Simulation summary

aq. HO2⁻ oxidation of SiH(SiH3)2-SiH3 (Si-Si bond, Si cluster model), 2 additional explicit water molecules, 1 M etchant, stepwise oxidation; ωB97M-V/SMD//B3LYP-D4 (remark: this method missed its lab check); G(reactant complex) − G(separated reactants) at 25 °C: 27.5 kJ mol⁻¹; G(TS1) − G(separated reactants) for Si–O formation at 25 °C: 33.8 kJ mol⁻¹; intermediate Gibbs free energy w.r.t. reactants at infinite separation (unbroken bond, 25 °C): 22.0 kJ mol⁻¹; second transition-state free energy at 25 °C for silicon–oxygen bond formation with hydrogen transfer and cleavage of the Si–Si and O–O bonds, referenced to infinitely separated reactants: 55.3 kJ mol⁻¹; G(product complex) − G(separated reactants) at 25 °C: -480.3 kJ mol⁻¹
amorphous Ga-Zn oxide (Ga:Zn = 1:1), Zn atom (bonded to 4 O; 3.28 Å from the defect) at an O vacancy with one H 3.9 Å away (charge -1; as H on metal; the missing O was bonded to 3 Ga; the metals nearest to the vacant site are Ga at 1.3 Å, Ga at 1.5 Å, Zn at 1.8 Å, Zn at 3.2 Å and Zn at 3.3 Å); LAK on r²SCAN geometries (remark: such values missed their lab check; a learned potential made the glass; metals trap two of the electrons); nuclear quadrupole coupling constant C_Q of ⁶⁷Zn: 25.1 MHz
NbAl3 (niobium trialuminide) (I4/mmm), D0₂₂, (001)[010] shear, other stress components relaxed; r²SCAN (remark: past the first instability in r2SCAN); shear stress based on instantaneous area at a shear strain γ of 24.5%: 20.2 GPa; shear stress based on instantaneous area at a shear strain γ of 28%: 21.0 GPa; shear stress based on instantaneous area at a shear strain γ of 31.5%: 21.3 GPa; shear stress based on instantaneous area at a shear strain γ of 35%: 21.0 GPa; shear stress based on instantaneous area at a shear strain γ of 38.5%: 19.9 GPa
reaction SiBrCl2* → SiCl2* + Br* on Si-terminated ZrSi2(021) (axes c < a < b); harmonic transition-state theory on RPBE//rev-vdW-DF2; log10 of the forward rate coefficient in s⁻¹ at 200 °C: 7.7; log10 of the forward rate coefficient in s⁻¹ at 300 °C: 8.6; log10 of the forward rate coefficient in s⁻¹ at 400 °C: 9.2; lg(k_rev/s⁻¹) at 300 °C, site-normalised, unit coverages: 2.0
α-quartz SiO2(0001) slab with 9.7 F per nm² and 1.4 adsorbed HF per nm², in-plane supercell area: 1.44 nm2; r²SCAN+rVV10 (remark: a rebuilt layer, which a real surface needn't reach; from a provisional projection); mean ICOHP per H–O bond, added H with 1 O neighbours: -9.27 eV; ICOBI bond index of the H–O bonds, averaged over added H with O coordination number 1: 0.81
reaction MoH2Cp2* → MoH2(cyclo[CCHCHCHCH])(Cp)* + H* on Si-terminated tetragonal MoSi2(112) precovered with 6.1 Cl per nm², periodic surface cell of 1.65 square nanometres; harmonic transition-state theory on rev-vdW-DF2 (remark: this method missed its lab check on clean surfaces' barriers; the surface itself rearranges; includes a transfer of charge that depends on the cell, and is probably overstated; the layer rearranges into a higher form than its reference, and a lower one may exist; the search may have missed a lower arrangement of the layer; may include a further rebuilding of the surface; may be too fast, as any rise to the separated fragments isn't counted); log10 of the forward rate coefficient in s⁻¹ at 200 °C: -5.5; log10 of the forward rate coefficient in s⁻¹ at 300 °C: -2.4; log10 of the forward rate coefficient in s⁻¹ at 400 °C: -0.2
amorphous phase of In-Ga-Zn-O with 2:3:1 cation stoichiometry, O atom (bonded to 3 In and 1 Ga; 3.56 Å from the defect) at an O vacancy (charge 0; the missing O was bonded to 2 Ga and 1 Zn; nearest metals Ga at 1.5 Å, Zn at 1.8 Å, In at 2.5 Å, Ga at 3.0 Å and Zn at 3.2 Å); r²SCAN (remark: such values missed their lab check; a learned potential made the glass; the sign means little, as η is near 1); ¹⁷O NMR quadrupolar coupling parameter C_Q: -2.80 MHz; quadrupolar asymmetry parameter η_Q: 0.95
non-crystalline Ga-Zn oxide of metal composition Ga:Zn = 2:1, O atom (bonded to 2 Ga and 1 Zn; 2.94 Å from the defect) at interstitial H (charge -1; as a hydroxyl; nearest metals Ga at 2.5 Å, Zn at 2.5 Å, Zn at 2.5 Å, Zn at 2.6 Å and Ga at 2.7 Å); r²SCAN (remark: such values missed their lab check; a learned potential made the glass; metals trap two of the electrons; includes a lasting rearrangement of the glass); ¹⁷O NMR quadrupolar coupling parameter C_Q: 5.47 MHz; quadrupolar asymmetry parameter η_Q: 0.74
non-crystalline In-Zn oxide of metal composition In:Zn = 2:1, Zn atom (neighbours O at 1.97, 2.00 and 2.03 Å; H at 1.64 Å; nearest metal Zn at 2.97 Å; 1.64 Å from the defect) at interstitial H (charge -1; as H on metal; nearest metals Zn at 1.6 Å, Zn at 1.8 Å, Zn at 2.9 Å, In at 2.9 Å and In at 3.1 Å); r²SCAN ΔSCF (remark: not checked against measurements; a learned potential made the glass; usually not the lowest form at this charge; without the cell's charged background, about 0.2 eV higher per unit of positive charge); Zn 2p XPS binding energy shift vs. the mean over Zn atoms in the defect-free film: 0.37 eV
an N vacancy near the interface of amorphous Al2O3 on amorphous Si3N4, 3.1 Å into the amorphous Si3N4 from interface 2, at a site bonded to 3 Si; HSE (remark: one site in one model; a metastable level; this method missed its lab check); E(0/-1) − E_V, with E_V of amorphous Si3N4: 2.26 eV; separation between the amorphous Si3N4 conduction-band edge and the 0/-1 trap level, E_C − E_t: 2.18 eV; E(0/-1) − E_V, with E_V of amorphous Al2O3: 4.39 eV; separation between the amorphous Al2O3 conduction-band edge and the 0/-1 trap level, E_C − E_t: 1.04 eV
InP (indium monophosphide), phosphorus on the indium site, charge +1, spin 1/2, about C3v symmetry, nucleus: P with 4 P at 2.28 to 2.61 Å, part of the defect, 2.61 Å from the atom with the most spin; PBEsol on HSE06 geometries (remark: its structure isn't quite that of the measured centre; the isotropic part lacks core polarization; in a test radical the isotropic part was over 25% off the all-electron value); ³¹P Fermi contact hyperfine constant: 2164 MHz; dipolar ³¹P hyperfine coupling T (A∥ = A_iso + 2T): 18.6 MHz
W at the Σ9 (114)[1-10] symmetric tilt grain boundary in fcc Rh, substituting for Rh, 3.26 solute atoms per nm²; LAK + Landauer transport (remark: the same calculation in r2SCAN missed its lab check on pure metals' clean boundaries; may not be converged); segregation-induced change in GB specific resistance: 0.103 fΩ m²; resistance–area product (RA): 0.502 fΩ m²; mean probability of electron backscattering at the interface: 54.5 %; specific Landauer conductance (per unit area): 1.086 ×10¹⁵ S/m²
non-crystalline In-Ga oxide of metal composition In:Ga = 2:1, O atom (bonded to 3 In; 2.75 Å from the defect) at an O vacancy (charge +2; the missing O was bonded to 4 In; nearest metals In at 2.2 Å, In at 2.3 Å, In at 2.3 Å, In at 2.5 Å and In at 3.6 Å); r²SCAN (remark: such values missed their lab check; a learned potential made the glass); ¹⁷O NMR quadrupolar coupling parameter C_Q: 4.25 MHz; quadrupolar asymmetry parameter η_Q: 0.78
the gas-phase reaction V(SiMe3)Cl3 → VCl3 + SiMe3; a collision-limit estimate on ωB97M(2)//PBE0-D3(BJ) (remark: not checked against measurements); log10 of the upper limit to the high-pressure-limit rate constant (s⁻¹) at 200 °C: -0.9; log10 of the upper limit to the high-pressure-limit rate constant (s⁻¹) at 300 °C: 2.6; log10 of the upper limit to the high-pressure-limit rate constant (s⁻¹) at 400 °C: 5.1
aqueous cleavage of the Ge-Ge bond of GeH3-GeH3 (a cluster model of germanium) by water (helped by NH3), microsolvated by 3 additional H2O, c(etchant) = 1 mol/L, direct path without an adduct; PBE0-D3(BJ)/SMD//B3LYP-D4 (remark: this method missed its lab check; the change with temperature is unreliable; ωB97M-V's barriers for Ge and SiGe are far above those from measured etch rates); base-10 logarithm of the per-bond Eyring rate in s⁻¹ at 80 °C and an etchant concentration of 1 mol L⁻¹: -7.5
clean TiN(100) surface, surface Ti atom (bonded to 5 N, and to C of the adsorbate; 0.1 Å above the adsorbate-free surface's top heavy atom) beside intact adsorbed HCHO, θ = 0.86 nm⁻²; RPBE ΔSCF on r²SCAN+rVV10 geometries (remark: its lab check passed, but had no case like this; its calibration, in a metal, may not carry over); binding energy of the Ti 2p3/2 photoemission line (zero at the Fermi level, calibrated using one measured line): 454.95 eV